| formula | symmetry | case | method | remark | result |
|---|---|---|---|---|---|
| A15 Ta$_{3}$Au | Pm$\bar{3}$n | - | PBE | - | bulk modulus 203 GPa |
| orthorhombic TiMoCu$_{2}$ | Pmn2$_{1}$ | - | vdW-DF | - | density of states within about 0.2 eV of the Fermi level 1.184 states/eV per atom |
| TiTaO4 | I41md | (110) surface, 9.5 Å film | PBE | - | surface energy 0.86 J/m² |
| rhombohedral AgHF$_{2}$ (silver hydrogen fluoride) | R$\bar{3}$m | substitutional Mn impurity at the Ag site, 1-in-8 replacement | PBEsol | doubtful | substitution energy -1.36 eV |
| tetragonal ScGa$_{2}$AlN$_{4}$ | P$\bar{4}$2m | substitutional Cd impurity at the Al site, 1-in-4 replacement | PBEsol | - | lattice constant a 4.587 Å; lattice constant c 4.611 Å; mean distance from the doped site to its 4 nearest neighbours 2.204 Å; change in volume per atom 2.490 % |
| (110)-oriented B2 YIr surface | - | 19.1 Å slab | LDA | doubtful | density of states within about 0.2 eV of the Fermi level 0.574 states/eV per atom |
| HfSnO4 | Cmmm | (010) surface, 3.4 Å film | MACE-MPA-0 (machine-learned potential) | - | surface energy 1.60 J/m² |
| zinc-blende ZrC | F-43m | - | PBEsol | - | calculated widest gap near the Fermi level 0.410 eV; calculated gap between filled and empty levels 0.410 eV |
| LaRu3C2 | P6/mmm | - | PBE | - | lattice constant a 5.563 Å; lattice constant c 2.915 Å |
| triclinic Sn$_{6}$Ge$_{3}$Si$_{5}$ | P1 | substitutional Mg impurity at the Sn site (site 5 of 6), 1-in-12 replacement | PBE | doubtful | substitution energy 0.45 eV |
| Ru2GeSi | P21 | (001) surface, 9.5 Å film | PBEsol | - | surface energy 2.45 J/m² |
| WHfMo2Se8 | No. 25 | - | GFN1-xTB (tight binding) | doubtful: it relaxed to a cell whose proportions differ from the given one's by over 8% | density of states within about 0.4 eV of the Fermi level 0.342 states/eV per atom; shear modulus (Hill average) 18.23 GPa; Young's modulus (Hill average) 48.05 GPa; highest zone-centre vibration of the computed cell 278.6 cm⁻¹ |